Calculated properties

MACE-MPA-0 (machine-learned potential) gives monoclinic FeW3B4 (iron tungsten boride) in Pc an arithmetic mean of the Voigt and Reuss shear moduli of 157.9 GPa, a VRH Young's modulus of 408.1 GPa, a highest zone-center phonon frequency of the computed cell of 645.2 cm⁻¹, a ΔH_mix relative to WB (I41/amd) and FeB (I41/amd) of 75.82 meV/atom, a ν_VRH of 0.292 and a longitudinal wave speed cL in a polycrystal of 6.322 km s⁻¹.

MACE-MPA-0 (machine-learned potential) predicts that orthorhombic Mn3Cr5Co intermetallic in Imm2 has an arithmetic mean of the Voigt and Reuss shear moduli of 91.13 GPa, a VRH Young's modulus of 218.6 GPa, a highest zone-center phonon frequency of the computed cell of 246.8 cm⁻¹, a ν_VRH of 0.199, a longitudinal wave speed cL in a polycrystal of 5.623 km s⁻¹ and a transverse acoustic velocity vT in polycrystalline form of 3.446 km s⁻¹.

SevenNet-l3i5 (machine-learned potential) gives Mg2AgGaSeS3 in Cm an arithmetic mean of the Voigt and Reuss shear moduli of 17.67 GPa, a VRH Young's modulus of 47.71 GPa, a highest zone-center phonon frequency of the computed cell of 334.2 cm⁻¹, a ΔH_mix relative to Mg2AgGaS4 (I-42m) and Mg2AgGaSe4 (I-42m) of 3.198 meV/atom, a ν_VRH of 0.350 and a longitudinal wave speed cL in a polycrystal of 4.642 km s⁻¹.

SevenNet-l3i5 (machine-learned potential) gives Ta2VO6 in C2/m an arithmetic mean of the Voigt and Reuss shear moduli of 56.10 GPa, a VRH Young's modulus of 144.9 GPa, a ν_VRH of 0.291, a longitudinal wave speed cL in a polycrystal of 5.135 km s⁻¹, a transverse acoustic velocity vT in polycrystalline form of 2.787 km s⁻¹ and a Debye characteristic temperature from elastic data of 393.8 K.

PET-OMat-S (machine-learned potential) gives orthorhombic Sr4Pd8In3Ga intermetallic in Fmm2 an arithmetic mean of the Voigt and Reuss shear moduli of 19.64 GPa, a VRH Young's modulus of 51.37 GPa, a highest zone-center phonon frequency of the computed cell of 201.7 cm⁻¹, a ΔH_mix relative to SrPd2In (Pmmn) and SrPd2Ga (Pmmn) of 2.615 meV/atom, a ν_VRH of 0.308 and a longitudinal wave speed cL in a polycrystal of 3.187 km s⁻¹.

HSE06 hybrid DFT gives monoclinic Al2Si2S5O in Cm an arithmetic mean of the Voigt and Reuss shear moduli of 51.85 GPa, a VRH Young's modulus of 129.1 GPa, a ΔH_mix relative to AlSiO3 (P-31m) and AlSiS3 (P-31m) of 74.16 meV/atom, a ν_VRH of 0.244, a longitudinal wave speed cL in a polycrystal of 7.510 km s⁻¹ and a transverse acoustic velocity vT in polycrystalline form of 4.368 km s⁻¹.

MACE-MPA-0 (machine-learned potential) predicts that Ta3NbN4O4 in Cm has an arithmetic mean of the Voigt and Reuss shear moduli of 63.97 GPa, a VRH Young's modulus of 173.3 GPa, a highest zone-center phonon frequency of the computed cell of 904.1 cm⁻¹, a ΔH_mix relative to TaNO (C2/m) and NbNO (C2/m) of -3.818 meV/atom, a ν_VRH of 0.355 and a longitudinal wave speed cL in a polycrystal of 6.153 km s⁻¹.

PET-OMat-S (machine-learned potential) gives tetragonal Sc8MnFeAl6 intermetallic in I4/mmm an arithmetic mean of the Voigt and Reuss shear moduli of 44.73 GPa, a VRH Young's modulus of 113.6 GPa, a highest zone-center phonon frequency of the computed cell of 325.0 cm⁻¹, a ΔH_mix relative to Sc4FeAl3 (P4/mmm) and Sc4MnAl3 (P4/mmm) of 3.000 meV/atom, a ν_VRH of 0.270 and a longitudinal wave speed cL in a polycrystal of 6.310 km s⁻¹.